First-principles data

Formula	Space group	System	Functional	Result	experiment
SrCuSb	P63/mmc	-	DFT (r2SCAN)	DOS within ~0.4 eV of E_F 0.085 states/eV per atom	-
orthorhombic Ge2 Hf1 Si2 Ti1	#22	Zr_Ti, 1 in 6	DFT (r2SCAN)	lattice parameter along the a axis 5.032 Å; b 8.642 Å; c 8.879 Å; doped-site bond distance d_avg, averaged over the 10 nearest neighbours 2.847 Å; volumetric strain based on volume per atom 1.244 %	-
kyanite (Al2SiO5)	-	neutral V_O (site 9 of 10), 32-atom cell	LAK	calculated maximum gap around the Fermi energy 5.140 eV; calculated HOMO-LUMO energy gap ΔE_HL 5.140 eV	undoped Al2SiO5 (kyanite, P-1): band gap 9.4 eV (300 K, normal-incidence specular reflectance)
rhombohedral Mo1 N2 W1	#146	-	DFT (r2SCAN)	cell volume per atom 10.0 Å³/atom	-